Calculated properties

r²SCAN+rVV10 with HSE06 band edges predicts that the TaO₂(100)/SiO₂(101) (I4̄2d) contact (remark: this method failed a lab check: a barrier's change between two metals on one substrate) has an electron barrier of 2.70 eV and a hole barrier of 5.12 eV. r²SCAN with HSE06 band edges predicts that the interface between ZrSi₂ and InP(100) (remark: this method failed a lab check: a barrier's change between two contacts on one III–V crystal; this method failed a lab check: a barrier's change between two nitrides or other such compounds on Si or Ge) has an electron barrier of 0.292 eV and a hole barrier of 1.04 eV.